Computed values

formula & case & method & electronic density of states near the Fermi level (within about 0.2 eV) [states/eV per atom] \\
\hline
TiSTe & nanosheet & PBE & 0.296 \\